Calculated properties

CdLiN6Re3 (R3, No. 146) by GGA-PBE → calculated bandgap 0.49 eV